First-principles data

With HSE06 hybrid DFT, we obtain for the Au8Zn2Sn(1 1 0) surface (C2/m) (7.7-Å-thick slab) a computed energy gap of 0.00 eV.